Relaxed structures from a DFT study of S on Ru's site at the basal ⟨a⟩ edge dislocation in Ru (P63/mmc)

They can include metastable forms and reference structures, such as a clean host or a free molecule. Learned potentials proposed many of the starting structures, and made any amorphous part.

The defect in the dipole's cell (Ru743S), relaxed in PBEsol with the first 498 atoms held:
744
Lattice="41.8698 0 0 0.0729 25.5336 2.3305 0 0 9.3219" pbc="T T T"
Ru 9.901 5.577 0.554
Ru 4.471 1.298 0.74
Ru 15.733 1.311 0.733
Ru 7.262 1.406 0.698
Ru 10.095 1.443 0.69
Ru 12.938 1.419 0.696
Ru 4.173 5.471 0.749
Ru 16.022 5.474 0.738
Ru 7.103 5.578 0.681
Ru 13.245 5.621 0.669
Ru 21.319 1.009 0.784
Ru 40.768 1.008 0.784
Ru 1.676 1.15 0.764
Ru 18.534 1.159 0.763
Ru 26.981 4.971 0.786
Ru 35.134 4.976 0.785
Ru 24.264 5.072 0.781
Ru 37.849 5.077 0.781
Ru 21.541 5.201 0.775
Ru 40.57 5.202 0.775
Ru 1.43 5.335 0.768
Ru 18.815 5.339 0.767
Ru 8.628 3.496 1.405
Ru 11.547 3.532 1.365
Ru 0.19 3.17 1.537
Ru 20.036 3.173 1.536
Ru 2.963 3.311 1.514
Ru 17.249 3.324 1.504
Ru 5.788 3.47 1.456
Ru 14.428 3.473 1.461
Ru 31.063 7.032 1.546
Ru 25.691 7.139 1.548
Ru 28.376 7.061 1.546
Ru 33.751 7.065 1.547
Ru 36.436 7.144 1.549
Ru 23.187 11.537 1.545
Ru 38.963 11.541 1.546
Ru 22.799 3.031 1.552
Ru 39.3 3.033 1.553
Ru 23.013 7.254 1.551
Ru 39.115 7.257 1.551
Ru 20.35 7.39 1.56
Ru 41.782 7.389 1.557
Ru 2.553 7.53 1.575
Ru 17.712 7.539 1.58
Ru 5.15 7.698 1.622
Ru 15.136 7.723 1.636
Ru 20.576 11.691 1.563
Ru 41.578 11.687 1.561
Ru 2.316 11.837 1.58
Ru 17.971 11.848 1.583
Ru 4.92 11.984 1.602
Ru 15.368 11.998 1.605
Ru 7.533 12.089 1.621
Ru 10.146 12.115 1.636
Ru 12.755 12.094 1.623
Ru 41.43 16 1.55
Ru 2.19 16.139 1.56
Ru 18.112 16.15 1.561
Ru 4.835 16.262 1.568
Ru 7.493 16.35 1.574
Ru 15.468 16.273 1.569
Ru 10.153 16.38 1.577
Ru 12.812 16.356 1.575
Ru 7.663 7.888 1.708
Ru 12.62 7.874 1.74
Ru 10.159 7.818 1.769
Ru 11.422 5.6 2.842
Ru 8.68 5.588 2.918
Ru 8.665 1.425 3.028
Ru 11.523 1.447 3.008
Ru 14.332 1.374 3.049
Ru 5.598 5.536 3.048
Ru 39.378 0.937 3.123
Ru 0.287 1.079 3.105
Ru 19.927 1.083 3.104
Ru 3.072 1.224 3.084
Ru 17.135 1.235 3.081
Ru 5.876 1.366 3.051
Ru 33.775 4.941 3.117
Ru 25.622 5.018 3.114
Ru 36.492 5.023 3.114
Ru 22.904 5.135 3.109
Ru 39.209 5.138 3.109
Ru 0.062 5.268 3.103
Ru 20.179 5.269 3.102
Ru 2.804 5.402 3.094
Ru 17.424 5.408 3.087
Ru 14.637 5.551 3.055
Ru 28.409 9.181 3.082
Ru 31.069 9.156 3.08
Ru 33.728 9.185 3.083
Ru 25.753 9.265 3.088
Ru 36.386 9.271 3.089
Ru 23.11 9.389 3.096
Ru 39.031 9.393 3.096
Ru 20.483 9.535 3.108
Ru 41.662 9.532 3.106
Ru 2.405 9.682 3.123
Ru 17.877 9.694 3.126
Ru 38.906 13.695 3.076
Ru 20.646 13.848 3.094
Ru 41.514 13.845 3.095
Ru 2.259 13.991 3.11
Ru 18.035 14.002 3.112
Ru 4.883 14.128 3.126
Ru 15.413 14.139 3.127
Ru 7.516 14.218 3.138
Ru 12.781 14.225 3.141
Ru 10.149 14.255 3.145
Ru 41.309 18.143 3.099
Ru 2.106 18.274 3.105
Ru 18.208 18.285 3.106
Ru 4.784 18.389 3.108
Ru 15.529 18.399 3.109
Ru 7.47 18.469 3.11
Ru 10.157 18.503 3.111
Ru 12.845 18.476 3.11
Ru 41.029 22.362 3.119
Ru 1.918 22.499 3.104
Ru 18.419 22.509 3.104
Ru 4.67 22.621 3.091
Ru 15.664 22.633 3.09
Ru 7.418 22.709 3.08
Ru 10.166 22.745 3.076
Ru 12.916 22.717 3.08
Ru 4.992 9.849 3.151
Ru 15.295 9.866 3.158
Ru 7.577 9.971 3.202
Ru 10.145 9.992 3.228
Ru 12.716 9.982 3.209
Ru 10.095 3.496 3.707
Ru 12.965 3.523 3.729
Ru 4.374 3.387 3.818
Ru 15.847 3.402 3.819
Ru 7.219 3.535 3.766
Ru 6.004 24.78 3.836
Ru 14.339 24.794 3.835
Ru 8.776 24.852 3.818
Ru 11.563 24.857 3.816
Ru 37.924 2.969 3.89
Ru 21.42 3.101 3.875
Ru 40.679 3.101 3.876
Ru 1.574 3.241 3.858
Ru 18.645 3.248 3.851
Ru 29.719 7.038 3.877
Ru 32.407 7.041 3.877
Ru 27.032 7.095 3.877
Ru 35.094 7.098 3.878
Ru 24.351 7.192 3.88
Ru 37.776 7.198 3.88
Ru 21.679 7.32 3.885
Ru 40.451 7.322 3.884
Ru 1.236 7.458 3.894
Ru 19.028 7.463 3.896
Ru 3.858 7.61 3.922
Ru 16.419 7.627 3.931
Ru 37.652 11.47 3.869
Ru 21.881 11.614 3.884
Ru 40.271 11.614 3.884
Ru 1.012 11.762 3.901
Ru 19.273 11.769 3.903
Ru 3.618 11.914 3.922
Ru 16.671 11.926 3.925
Ru 6.225 12.043 3.942
Ru 14.065 12.057 3.946
Ru 0.873 16.07 3.886
Ru 19.427 16.079 3.886
Ru 3.511 16.205 3.895
Ru 16.792 16.215 3.895
Ru 6.163 16.311 3.901
Ru 14.141 16.321 3.902
Ru 8.823 16.374 3.906
Ru 11.482 16.376 3.906
Ru 0.649 20.329 3.881
Ru 19.677 20.339 3.882
Ru 3.369 20.455 3.876
Ru 16.955 20.466 3.876
Ru 6.086 20.557 3.871
Ru 8.803 20.618 3.868
Ru 11.521 20.618 3.868
Ru 14.239 20.567 3.871
Ru 0.451 24.524 3.873
Ru 19.899 24.53 3.872
Ru 3.228 24.663 3.855
Ru 17.116 24.674 3.852
Ru 6.408 7.809 3.983
Ru 13.884 7.835 4.021
Ru 8.841 12.116 3.961
Ru 11.449 12.112 3.962
Ru 8.9 7.882 4.086
Ru 11.399 7.853 4.086
Ru 10.269 5.571 5.209
Ru 13.051 5.58 5.301
Ru 21.319 1.009 5.445
Ru 40.768 1.008 5.445
Ru 1.677 1.151 5.426
Ru 18.533 1.158 5.423
Ru 4.471 1.296 5.399
Ru 15.732 1.314 5.398
Ru 7.263 1.408 5.362
Ru 10.099 1.441 5.35
Ru 12.938 1.415 5.354
Ru 26.981 4.971 5.446
Ru 35.133 4.976 5.447
Ru 24.264 5.072 5.442
Ru 37.85 5.078 5.442
Ru 21.542 5.2 5.436
Ru 40.57 5.203 5.437
Ru 1.424 5.335 5.429
Ru 18.805 5.34 5.428
Ru 4.2 5.466 5.408
Ru 16.055 5.485 5.403
Ru 6.974 5.611 5.356
Ru 27.08 9.217 5.416
Ru 29.738 9.161 5.411
Ru 32.398 9.161 5.412
Ru 35.058 9.222 5.416
Ru 24.429 9.324 5.422
Ru 37.711 9.328 5.423
Ru 21.794 9.461 5.431
Ru 40.349 9.462 5.431
Ru 1.101 9.605 5.444
Ru 19.177 9.613 5.447
Ru 40.21 13.77 5.416
Ru 0.951 13.918 5.433
Ru 19.341 13.926 5.434
Ru 3.57 14.062 5.449
Ru 0.77 18.21 5.434
Ru 19.542 18.219 5.433
Ru 3.444 18.335 5.437
Ru 16.87 18.346 5.438
Ru 6.126 18.435 5.439
Ru 14.188 18.442 5.44
Ru 8.813 18.493 5.441
Ru 11.502 18.498 5.441
Ru 0.54 22.431 5.442
Ru 19.799 22.439 5.442
Ru 3.295 22.563 5.428
Ru 17.041 22.574 5.428
Ru 6.044 22.671 5.416
Ru 8.793 22.734 5.408
Ru 11.54 22.739 5.406
Ru 14.29 22.681 5.415
Ru 3.703 9.761 5.466
Ru 16.585 9.782 5.469
Ru 6.28 9.925 5.505
Ru 14.003 9.938 5.516
Ru 16.725 14.076 5.45
Ru 6.198 14.183 5.463
Ru 8.833 14.246 5.474
Ru 14.098 14.19 5.466
Ru 11.465 14.251 5.474
Ru 8.864 9.995 5.552
Ru 11.425 9.997 5.553
Ru 8.654 3.524 6.037
Ru 5.778 3.46 6.131
Ru 11.563 3.492 6.06
Ru 14.411 3.491 6.104
Ru 10.173 24.868 6.145
Ru 22.8 3.03 6.213
Ru 39.301 3.033 6.214
Ru 0.189 3.17 6.199
Ru 20.034 3.174 6.195
Ru 2.968 3.313 6.171
Ru 17.253 3.323 6.17
Ru 31.063 7.032 6.207
Ru 25.691 7.139 6.209
Ru 28.375 7.061 6.207
Ru 33.75 7.065 6.208
Ru 36.436 7.144 6.209
Ru 23.013 7.254 6.212
Ru 39.115 7.258 6.212
Ru 20.35 7.39 6.219
Ru 41.782 7.389 6.219
Ru 2.556 7.528 6.234
Ru 17.717 7.541 6.242
Ru 23.187 11.538 6.206
Ru 38.963 11.541 6.207
Ru 20.576 11.691 6.224
Ru 41.578 11.687 6.222
Ru 2.316 11.837 6.241
Ru 17.971 11.849 6.244
Ru 41.43 15.999 6.211
Ru 2.19 16.139 6.221
Ru 18.112 16.15 6.222
Ru 4.835 16.262 6.229
Ru 7.493 16.349 6.235
Ru 15.468 16.273 6.23
Ru 10.152 16.38 6.238
Ru 12.812 16.356 6.235
Ru 41.158 20.264 6.215
Ru 2.01 20.394 6.209
Ru 18.316 20.404 6.209
Ru 4.727 20.509 6.204
Ru 15.597 20.52 6.204
Ru 7.445 20.594 6.2
Ru 10.162 20.626 6.198
Ru 12.879 20.6 6.2
Ru 40.931 24.453 6.213
Ru 1.84 24.595 6.194
Ru 18.507 24.604 6.193
Ru 4.617 24.726 6.174
Ru 15.727 24.736 6.174
Ru 7.388 24.823 6.159
Ru 12.949 24.831 6.153
Ru 5.148 7.696 6.282
Ru 15.139 7.734 6.302
Ru 4.92 11.984 6.263
Ru 15.369 11.998 6.266
Ru 7.533 12.088 6.28
Ru 10.145 12.115 6.297
Ru 12.755 12.094 6.286
Ru 10.139 7.82 6.431
Ru 7.669 7.877 6.381
Ru 12.633 7.89 6.387
Ru 8.727 5.606 7.514
Ru 11.46 5.591 7.553
Ru 3.073 1.223 7.745
Ru 17.135 1.237 7.741
Ru 5.872 1.363 7.715
Ru 8.673 1.441 7.674
Ru 11.529 1.432 7.689
Ru 14.325 1.382 7.705
Ru 5.578 5.539 7.727
Ru 14.614 5.551 7.693
Ru 28.409 9.181 7.743
Ru 31.068 9.156 7.74
Ru 33.728 9.184 7.744
Ru 25.753 9.266 7.749
Ru 38.906 13.695 7.737
Ru 7.418 22.709 7.742
Ru 10.167 22.744 7.737
Ru 12.915 22.716 7.74
Ru 39.378 0.937 7.785
Ru 0.286 1.079 7.766
Ru 19.926 1.083 7.765
Ru 33.775 4.941 7.779
Ru 25.622 5.018 7.775
Ru 36.492 5.023 7.775
Ru 22.904 5.135 7.77
Ru 39.209 5.138 7.77
Ru 0.06 5.268 7.764
Ru 20.178 5.269 7.763
Ru 2.807 5.401 7.752
Ru 17.427 5.41 7.752
Ru 36.386 9.271 7.75
Ru 23.109 9.389 7.757
Ru 39.031 9.393 7.757
Ru 20.483 9.535 7.768
Ru 41.662 9.532 7.768
Ru 2.405 9.682 7.783
Ru 17.878 9.694 7.788
Ru 4.992 9.846 7.812
Ru 15.296 9.871 7.82
Ru 20.646 13.849 7.755
Ru 41.515 13.844 7.756
Ru 2.259 13.991 7.771
Ru 18.035 14.002 7.772
Ru 4.883 14.127 7.786
Ru 15.413 14.14 7.789
Ru 7.516 14.219 7.8
Ru 12.781 14.225 7.801
Ru 10.149 14.255 7.806
Ru 41.309 18.143 7.761
Ru 2.105 18.275 7.767
Ru 18.207 18.285 7.767
Ru 4.785 18.389 7.769
Ru 15.53 18.399 7.77
Ru 7.469 18.47 7.771
Ru 10.158 18.503 7.772
Ru 12.845 18.476 7.771
Ru 41.028 22.362 7.781
Ru 1.919 22.499 7.765
Ru 18.419 22.508 7.765
Ru 4.671 22.622 7.751
Ru 15.664 22.633 7.752
Ru 7.572 9.978 7.861
Ru 10.147 9.992 7.889
Ru 12.711 9.979 7.872
Ru 7.233 3.523 8.403
Ru 10.09 3.501 8.373
Ru 12.978 3.547 8.415
Ru 21.419 3.101 8.536
Ru 40.678 3.101 8.538
Ru 1.576 3.241 8.517
Ru 18.647 3.249 8.515
Ru 4.365 3.387 8.488
Ru 15.836 3.402 8.469
Ru 29.719 7.039 8.538
Ru 32.407 7.04 8.538
Ru 27.032 7.094 8.539
Ru 35.094 7.1 8.539
Ru 24.351 7.193 8.541
Ru 37.776 7.197 8.541
Ru 21.679 7.32 8.545
Ru 40.451 7.322 8.545
Ru 37.652 11.469 8.53
Ru 21.881 11.613 8.545
Ru 40.271 11.614 8.545
Ru 0.873 16.071 8.547
Ru 19.428 16.078 8.547
Ru 0.649 20.33 8.542
Ru 19.678 20.338 8.543
Ru 3.37 20.455 8.537
Ru 16.956 20.466 8.537
Ru 6.086 20.557 8.532
Ru 8.803 20.615 8.529
Ru 11.521 20.622 8.529
Ru 14.238 20.566 8.532
Ru 0.45 24.524 8.534
Ru 19.899 24.531 8.533
Ru 3.229 24.663 8.515
Ru 17.116 24.675 8.513
Ru 6.003 24.781 8.498
Ru 8.778 24.85 8.479
Ru 14.338 24.793 8.495
Ru 11.565 24.858 8.479
Ru 37.923 2.969 8.551
Ru 1.237 7.458 8.554
Ru 19.03 7.463 8.559
Ru 3.858 7.607 8.583
Ru 16.42 7.631 8.595
Ru 1.012 11.762 8.562
Ru 19.273 11.769 8.564
Ru 3.618 11.912 8.583
Ru 16.671 11.928 8.587
Ru 6.224 12.047 8.604
Ru 8.841 12.112 8.62
Ru 11.449 12.118 8.625
Ru 14.064 12.053 8.607
Ru 3.511 16.204 8.556
Ru 16.792 16.216 8.557
Ru 6.163 16.312 8.562
Ru 14.141 16.32 8.564
Ru 8.823 16.373 8.567
Ru 11.483 16.377 8.567
Ru 6.411 7.811 8.66
Ru 13.888 7.837 8.66
Ru 8.905 7.877 8.739
Ru 11.405 7.865 8.753
Ru 27.08 9.218 10.076
Ru 29.738 9.159 10.072
Ru 32.398 9.162 10.073
Ru 35.058 9.221 10.077
Ru 24.429 9.323 10.083
Ru 37.71 9.328 10.084
Ru 21.794 9.461 10.093
Ru 40.349 9.461 10.092
Ru 1.102 9.605 10.105
Ru 19.177 9.613 10.107
Ru 3.701 9.763 10.126
Ru 16.581 9.779 10.133
Ru 40.21 13.77 10.077
Ru 0.951 13.918 10.094
Ru 19.341 13.926 10.095
Ru 3.57 14.063 10.11
Ru 16.725 14.075 10.112
Ru 6.198 14.181 10.124
Ru 8.833 14.248 10.134
Ru 11.465 14.249 10.136
Ru 14.098 14.192 10.126
Ru 0.77 18.21 10.094
Ru 19.542 18.219 10.095
Ru 3.444 18.335 10.098
Ru 16.87 18.346 10.099
Ru 6.126 18.434 10.101
Ru 14.188 18.444 10.101
Ru 8.813 18.495 10.102
Ru 11.502 18.497 10.102
Ru 0.54 22.431 10.102
Ru 19.8 22.439 10.104
Ru 3.295 22.563 10.089
Ru 17.041 22.575 10.089
Ru 6.044 22.671 10.077
Ru 8.793 22.735 10.068
Ru 11.541 22.739 10.069
Ru 14.289 22.68 10.076
Ru 6.283 9.923 10.167
Ru 14.004 9.938 10.177
Ru 8.863 10.001 10.21
Ru 11.424 9.991 10.218
Ru 4.617 24.724 10.837
Ru 15.725 24.739 10.833
Ru 7.392 24.823 10.816
Ru 12.953 24.833 10.817
Ru 10.167 24.869 10.807
Ru 41.159 20.264 10.876
Ru 2.01 20.394 10.87
Ru 18.316 20.404 10.87
Ru 4.728 20.509 10.865
Ru 15.597 20.52 10.865
Ru 7.445 20.593 10.861
Ru 10.162 20.626 10.859
Ru 12.88 20.6 10.861
Ru 40.932 24.453 10.874
Ru 1.84 24.595 10.855
Ru 18.506 24.604 10.854
Ru 29.666 0.63 0.8
Ru 32.428 0.644 0.801
Ru 26.877 0.744 0.798
Ru 35.213 0.749 0.802
Ru 24.094 0.877 0.791
Ru 37.994 0.877 0.794
Ru 29.7 4.903 0.781
Ru 32.413 4.911 0.782
Ru 28.437 11.317 1.528
Ru 31.073 11.27 1.528
Ru 33.709 11.321 1.53
Ru 25.806 11.402 1.538
Ru 36.34 11.409 1.539
Ru 28.515 15.549 1.501
Ru 31.079 15.518 1.54
Ru 33.648 15.544 1.513
Ru 25.94 15.691 1.532
Ru 36.224 15.7 1.535
Ru 23.352 15.853 1.544
Ru 38.815 15.852 1.545
Ru 28.311 2.803 1.562
Ru 31.05 2.759 1.565
Ru 33.792 2.811 1.562
Ru 25.557 2.906 1.556
Ru 36.544 2.911 1.559
Ru 20.741 16.003 1.553
Ru 28.665 17.621 2.978
Ru 33.498 17.651 2.993
Ru 31.081 18.316 3.045
Ru 31.045 0.618 3.13
Ru 28.279 0.671 3.136
Ru 33.82 0.681 3.132
Ru 25.485 0.809 3.125
Ru 36.605 0.81 3.128
Ru 22.705 0.944 3.118
Ru 28.345 4.928 3.112
Ru 31.057 4.905 3.111
Ru 28.464 13.427 3.067
Ru 31.08 13.398 3.062
Ru 33.691 13.438 3.073
Ru 25.857 13.548 3.071
Ru 36.299 13.557 3.071
Ru 23.256 13.697 3.083
Ru 26.126 17.856 3.063
Ru 36.049 17.861 3.073
Ru 23.507 18.004 3.088
Ru 38.667 18.005 3.093
Ru 20.871 18.145 3.101
Ru 26.72 22.102 3.146
Ru 35.482 22.1 3.147
Ru 23.925 22.233 3.122
Ru 38.283 22.229 3.129
Ru 21.168 22.371 3.113
Ru 29.56 21.944 3.151
Ru 32.676 21.948 3.183
Ru 29.813 15.491 3.818
Ru 32.344 15.514 3.824
Ru 27.231 15.615 3.849
Ru 26.937 2.849 3.888
Ru 29.684 2.768 3.892
Ru 32.42 2.779 3.891
Ru 35.167 2.856 3.89
Ru 24.178 2.969 3.884
Ru 27.119 11.345 3.864
Ru 29.756 11.272 3.856
Ru 32.391 11.276 3.857
Ru 35.028 11.351 3.865
Ru 24.495 11.468 3.873
Ru 34.931 15.627 3.858
Ru 24.652 15.777 3.867
Ru 37.511 15.779 3.867
Ru 22.049 15.927 3.879
Ru 40.119 15.926 3.878
Ru 27.849 19.926 3.928
Ru 34.386 19.904 3.937
Ru 25.101 20.068 3.892
Ru 37.074 20.075 3.897
Ru 22.383 20.202 3.887
Ru 39.813 20.195 3.89
Ru 31.128 23.99 3.919
Ru 28.27 24.114 3.904
Ru 33.948 24.11 3.903
Ru 25.455 24.252 3.89
Ru 36.768 24.252 3.894
Ru 22.672 24.391 3.883
Ru 39.548 24.389 3.885
S 30.324 20.076 4.249
Ru 29.874 17.558 5.33
Ru 32.304 17.62 5.324
Ru 29.701 4.905 5.441
Ru 32.414 4.905 5.443
Ru 29.767 13.394 5.389
Ru 32.39 13.399 5.389
Ru 27.159 13.48 5.396
Ru 34.996 13.495 5.4
Ru 24.557 13.621 5.407
Ru 37.601 13.623 5.405
Ru 21.952 13.773 5.421
Ru 27.365 17.742 5.364
Ru 34.806 17.769 5.397
Ru 24.812 17.928 5.41
Ru 37.361 17.932 5.417
Ru 22.192 18.076 5.427
Ru 39.987 18.071 5.428
Ru 22.543 22.302 5.45
Ru 39.659 22.298 5.45
Ru 29.669 0.632 5.458
Ru 32.429 0.643 5.46
Ru 26.881 0.738 5.46
Ru 35.215 0.748 5.459
Ru 24.095 0.875 5.452
Ru 37.994 0.878 5.455
Ru 31.182 21.802 5.521
Ru 28.107 22.025 5.494
Ru 34.068 22.01 5.477
Ru 25.321 22.158 5.46
Ru 36.898 22.164 5.467
Ru 31.088 15.483 6.149
Ru 28.312 2.801 6.219
Ru 31.051 2.764 6.224
Ru 33.793 2.811 6.224
Ru 25.559 2.907 6.216
Ru 36.545 2.913 6.219
Ru 28.436 11.302 6.193
Ru 31.074 11.277 6.188
Ru 33.711 11.309 6.194
Ru 25.806 11.402 6.199
Ru 36.341 11.408 6.199
Ru 28.509 15.551 6.168
Ru 33.647 15.574 6.174
Ru 25.937 15.689 6.193
Ru 36.226 15.7 6.196
Ru 23.351 15.852 6.205
Ru 38.816 15.853 6.204
Ru 20.741 16.003 6.214
Ru 26.486 20 6.24
Ru 35.712 20.014 6.246
Ru 23.74 20.135 6.22
Ru 38.458 20.132 6.223
Ru 21.025 20.269 6.215
Ru 29.72 23.999 6.246
Ru 32.526 24.048 6.232
Ru 26.856 24.175 6.228
Ru 35.367 24.173 6.226
Ru 24.065 24.319 6.216
Ru 38.159 24.32 6.222
Ru 21.282 24.463 6.208
Ru 29.234 19.833 6.33
Ru 33.023 19.84 6.328
Ru 31.043 17.65 7.609
Ru 28.463 13.436 7.727
Ru 31.077 13.396 7.722
Ru 33.691 13.443 7.727
Ru 25.856 13.546 7.731
Ru 36.299 13.554 7.732
Ru 23.255 13.696 7.744
Ru 28.614 17.646 7.682
Ru 33.538 17.652 7.719
Ru 26.096 17.847 7.716
Ru 36.062 17.854 7.729
Ru 31.051 0.628 7.791
Ru 28.273 0.679 7.785
Ru 33.818 0.691 7.794
Ru 25.486 0.808 7.785
Ru 36.607 0.816 7.787
Ru 22.704 0.944 7.777
Ru 28.344 4.929 7.772
Ru 31.057 4.896 7.772
Ru 23.505 18.006 7.751
Ru 38.67 18.004 7.753
Ru 20.869 18.145 7.761
Ru 32.642 21.954 7.824
Ru 26.714 22.092 7.802
Ru 35.492 22.097 7.813
Ru 23.93 22.23 7.786
Ru 38.28 22.231 7.788
Ru 21.167 22.371 7.773
Ru 29.657 21.872 7.882
Ru 26.936 2.851 8.549
Ru 24.178 2.97 8.544
Ru 27.12 11.347 8.525
Ru 29.754 11.281 8.519
Ru 32.392 11.283 8.52
Ru 35.026 11.354 8.525
Ru 24.495 11.47 8.535
Ru 29.799 15.516 8.49
Ru 32.354 15.52 8.496
Ru 27.218 15.601 8.514
Ru 34.936 15.619 8.516
Ru 24.647 15.774 8.53
Ru 37.518 15.777 8.531
Ru 22.048 15.928 8.54
Ru 40.119 15.926 8.539
Ru 22.379 20.202 8.547
Ru 22.673 24.39 8.542
Ru 39.548 24.39 8.547
Ru 29.682 2.773 8.554
Ru 32.422 2.776 8.555
Ru 35.168 2.857 8.552
Ru 27.832 19.926 8.605
Ru 34.254 19.969 8.604
Ru 25.118 20.073 8.554
Ru 37.095 20.069 8.562
Ru 39.806 20.196 8.551
Ru 31.124 24.002 8.585
Ru 28.295 24.084 8.554
Ru 33.951 24.114 8.558
Ru 25.458 24.249 8.554
Ru 36.768 24.253 8.556
Ru 31.499 19.845 8.712
Ru 29.884 17.615 9.974
Ru 32.288 17.617 10.029
Ru 27.365 17.753 10.036
Ru 34.799 17.758 10.034
Ru 29.775 13.405 10.054
Ru 32.378 13.415 10.056
Ru 27.158 13.483 10.058
Ru 34.998 13.488 10.057
Ru 24.556 13.62 10.07
Ru 37.601 13.625 10.068
Ru 21.953 13.773 10.082
Ru 24.815 17.928 10.075
Ru 37.361 17.934 10.081
Ru 22.193 18.076 10.086
Ru 39.985 18.07 10.09
Ru 28.144 22.024 10.142
Ru 25.318 22.164 10.127
Ru 36.892 22.162 10.127
Ru 22.546 22.302 10.109
Ru 39.66 22.298 10.111
Ru 31.12 21.875 10.218
Ru 34.087 22.055 10.154
Ru 29.205 19.826 10.872
Ru 32.985 19.867 10.947
Ru 26.492 20.01 10.908
Ru 35.706 20.007 10.9
Ru 23.735 20.135 10.883
Ru 38.456 20.134 10.885
Ru 21.027 20.268 10.876
Ru 32.525 24.031 10.906
Ru 29.698 24.053 10.885
Ru 26.86 24.179 10.884
Ru 35.373 24.19 10.89
Ru 24.061 24.323 10.879
Ru 38.158 24.321 10.882
Ru 21.283 24.463 10.868
